According to DFT-r2SCAN, Y₂GaScN₄ (#6) (remark: doubtful) has a hole effective mass m_h* harmonically averaged over directions of 1.429 m_0.

According to DFT-PBEsol, a B atom occupying a N lattice site (next to 2 Hf and 4 Zr) in ZrHf₃N₄ (#123) (substituted fraction x = 1/16) (remark: doubtful) has a substitution energy of 2.5 eV.

According to RPBE, a (110)-oriented surface of L10 FeNi (film thickness 7.0 Å) (remark: doubtful: it includes the strain energy of another functional's geometry) has a surface energy per unit area of 2.4 J/m2.

According to DFT-HSE06, a P atom occupying a S lattice site in W₂SSeTe₂ (#156) (substituted fraction x = 1/4) has a calculated energy of the lowest unoccupied state relative to the highest occupied state of 0.000 eV.

At the PBEsol0 level, Zn₃MgS₂Se₂ (#42) shows a calculated VBM–CBM gap of 3.6 eV.

According to PBE+D3(BJ), a free-standing 2D crystal of Al₂SeS (#160) (4-layer stack) (remark: doubtful) has a valence band maximum below the vacuum level of 5.5 eV.

At the DFT-PBEsol level, a (010)-oriented surface of PdPtSi₂ (#26) (film thickness 12.2 Å) shows a D(E) averaged from about 0.2 eV below to about 0.2 eV above E_F of 0.472 states/eV per atom.

At the DFT-PBE level, a (110)-oriented surface of ZnMg₄O₅ (#87) (film thickness 14.2 Å) shows a valence band maximum below the vacuum level of 4.7 eV.

At the HSE06@PBE level, a sheet of Bi2Sb2S3Te3 (remark: doubtful) shows a CBM depth below vacuum of 4.5 eV.

According to DFT-r2SCAN, a N atom occupying an O lattice site in ZnO (#216) (N doping level: 3.7%) has an a-axis lattice constant of 4.563 Å, an avg. dopant–NN distance (4 neighbors) of 1.935 Å and a relative variation of the volume per atom of -0.057 %.

At the r²SCAN+rVV10 level, MoNbS₄ (#8) shows a D(E) averaged from about 0.4 eV below to about 0.4 eV above E_F of 0.478 states/eV per atom.

At the DFT-PBE level, a (001)-oriented surface of Cu₂Co (#139) (film thickness 5.6 Å) shows a work function Φ of 4.7 eV.

According to DFT-PBEsol, a (010)-oriented surface of Pt₂SeTe₃ (#8) (film thickness 8.0 Å) has an average nearest-neighbor distance of 2.545 Å, a z_max − z_min of the slab's atomic positions of 6.159 Å and a shortest nearest-neighbor distance of 2.425 Å.

At the DFT-r2SCAN level, Au substituting for Pd in HfPd2 (I4/mmm) (1 in 18) shows a D(E) averaged from about 0.4 eV below to about 0.4 eV above E_F of 0.466 states/eV per atom.

At the DFT-PBE level, AlGaInAs₃ (#44) shows an atomic volume of 26 Å^3/atom.

According to DFT-r2SCAN, the (100) surface of TiNbO4 (I-4m2) (5.9 Å film) has a magnetic moment of 0.1 μB/atom.

According to DFT-PBE, Y₇LaO₈H₈ (#99) has a mixing enthalpy with respect to P4/nmm LaOH and P4/nmm YOH of 10.16 meV per atom.

According to PBE+D3(BJ), a sheet of In5GaSe6 (remark: doubtful: it includes the strain energy of another functional's geometry) has an E_mix (reference: InSe and GaSe sheets of the same type) of 5.213 meV per atom.

At the PBE+D3(BJ) level, a free-standing 2D crystal of SbBr₃ (#148) (2-layer stack) shows a cleavage energy E_cl of 0.2 J/m2.

At the HSEsol level, ScTlCaN₂ (#160) shows a calculated VBM–CBM gap of 2.6 eV.

At the DFT (LDA) level, a neutral lattice vacancy (site 1 of 2) in 9R Li (48-atom supercell, referenced to the pure elements) (remark: doubtful: it includes the strain energy of another functional's geometry) shows an E_form of 0.7 eV.

According to DFT-PBEsol, a (110)-oriented surface of orthorhombic tridymite (SiO₂) (#20) (film thickness 4.4 Å) has a valence band maximum below the vacuum level of 8.4 eV. As measured, SiO2 (amorphous) has an ionisation energy of 9.4 eV.

At the BLYP level, a (112̄0)-oriented surface of WZrN₂ (#187) (film thickness 3.6 Å) (remark: doubtful: it includes the strain energy of another functional's geometry) shows a surface energy per unit area of 0.8 J/m2.

According to SevenNet-0 (machine-learned potential), a neutral Ge vacancy (site 1 of 8) in Ge₄Si₃ (#160) (supercell size: 42 atoms, chemical potential limit: Ge-rich) has an E_form of 1.6 eV.

At the SCAN level, a (110)-oriented surface of Mg₂Si (#225) (film thickness 8.9 Å) (remark: doubtful: it includes the strain energy of another functional's geometry) shows a surface energy per unit area of 0.9 J/m2.

At the DFT-PBEsol level, a Se atom occupying a Cl lattice site in KCl (#71) (biaxial ε_∥ = -1% on (110), doping level 1/16) shows an a-axis lattice constant of 4.371 Å, a b lattice parameter of 4.505 Å, a unit cell dimension c of 6.181 Å, an avg. dopant–NN distance (6 neighbors) of 3.213 Å and a relative variation of the volume per atom of 1.240 %.

At the optB88-vdW level, a (010)-oriented surface of Ge₂STe (#8) (film thickness 4.0 Å) (remark: doubtful: it includes the strain energy of another functional's geometry) shows a surface energy per unit area of 0.3 J/m2.

At the DFT (LDA) level, As substituting for S (next to 1 Cd and 3 Zn) in CdZn2S3 (P3m1) (3.7% As) shows a calculated maximum gap around the Fermi energy of 1.115 eV and a calculated energy of the lowest unoccupied state relative to the highest occupied state of 0.000 eV.

According to DFT (LDA), SbTaSe₄ (#8) (remark: doubtful: it includes the strain energy of another functional's geometry) has a heat of formation of -0.4 eV/atom.

At the DFT (LDA) level, a (010)-oriented surface of NiFeB (#46) (film thickness 5.0 Å) shows a work function Φ of 3.9 eV.

According to DFT-PBE, the (001) surface of diamond cubic Si (Fd-3m) (4.1 Å film, hydrogen-capped) has a calculated VBM–CBM gap of 2.3 eV. As measured, bulk Si (adamantine, Fd-3m) has a band gap of 1.12 eV (300 K).

At the GLLB-SC level, a sheet of SnO (Pmn21) (1 layer) shows a hole effective mass m_h* harmonically averaged over directions of 1.087 m_0.